First-principles data

Calculations on a complex of Al-site Si and Al-site Ga (SiAl–GaAl) in alpha-aluminum oxide (charge 0, spin 1/2, about C3 symmetry, nucleus: Al with 6 O at 1.84 to 2.01 Å, 3.31 Å from the atom with the most spin, mean of 3 alike) with DD-PBE0 on HSE06 geometries (remark: this charge is never the stable one; the isotropic part lacks core polarization) yield an a_iso(²⁷Al) of 3.98 MHz and an axial part b of the aluminum-27 hyperfine interaction (A∥ = A_iso + 2b) of 0.56 MHz.
With HSE06, we obtain for Al on La's site next to a vacancy of O in hexagonal La2O3 [P-3m1] (charge -1, spin 1/2, on the O site with 4 La at a mean 2.39 Å, about Cs symmetry, nucleus: Al with 3 O at 1.84 to 1.86 Å, part of the defect, 3.93 Å from the atom with the most spin) (remark: the isotropic part lacks core polarization) an a_iso(²⁷Al) of 4.64 MHz and an axial part b of the aluminum-27 hyperfine interaction (A∥ = A_iso + 2b) of 0.75 MHz.
Calculations on a complex of a N-site vacancy and N-site S (VN–SN) in wurtzite aluminum nitride (charge -1, spin 1/2, about C1 symmetry, nucleus: Al with 2 N at 1.97 to 2.00 Å, 1 S at 2.33 Å and 1 Al at 2.45 Å, 2.81 Å from the atom with the most spin) with r2SCAN on HSE06 geometries (remark: the isotropic part lacks core polarization) yield an a_iso(²⁷Al) of -40.4 MHz and an axial part b of the aluminum-27 hyperfine interaction (A∥ = A_iso + 2b) of 12.4 MHz.
Calculations on a complex of an O substitutional and an Al substitutional (OC–AlC) in cubic C (carbon) [Fd-3m] (charge 0, spin 1/2, about Cs symmetry, nucleus: Al with 1 O at 1.71 Å and 3 C at 1.77 to 1.80 Å, part of the defect, 2.66 Å from the atom with the most spin) with PBEsol on HSE06 geometries (remark: the isotropic part lacks core polarization) yield an a_iso(²⁷Al) of -0.73 MHz and an axial part b of the aluminum-27 hyperfine interaction (A∥ = A_iso + 2b) of 1.37 MHz.
Calculations on Al on Y's site next to Al on Y's site in cubic Y2O3 [Ia-3] (charge -1, spin 1/2, on the Y site with 6 O at a mean 2.28 Å and the Y site with 6 O at a mean 2.28 Å, about C1 symmetry, nucleus: Al with 4 O at 1.81 to 1.89 Å, part of the defect, 6.27 Å from the atom with the most spin) with r2SCAN on HSE06 geometries (remark: the isotropic part lacks core polarization) yield an a_iso(²⁷Al) of 0.52 MHz and an axial part b of the aluminum-27 hyperfine interaction (A∥ = A_iso + 2b) of 0.05 MHz.
Calculations on Al on Mg's site next to B on Mg's site in MgO [Fm-3m] (charge +1, spin 1/2, about Cs symmetry, nucleus: Al with 6 O at 1.91 to 2.07 Å, part of the defect, 3.5 Å from the atom with the most spin) with HSE06 (remark: the isotropic part lacks core polarization) yield an a_iso(²⁷Al) of -1.02 MHz and an axial part b of the aluminum-27 hyperfine interaction (A∥ = A_iso + 2b) of 0.52 MHz.
With r2SCAN on HSE06 geometries, we obtain for a complex of Hf-site Nb and Hf-site Al (NbHf–AlHf) in monoclinic hafnia (charge -1, spin 1/2, about C1 symmetry, nucleus: Al with 6 O at 1.85 to 2.11 Å, part of the defect, 3.77 Å from the atom with the most spin) (remark: the isotropic part lacks core polarization) an a_iso(²⁷Al) of 3.08 MHz and an axial part b of the aluminum-27 hyperfine interaction (A∥ = A_iso + 2b) of 0.48 MHz.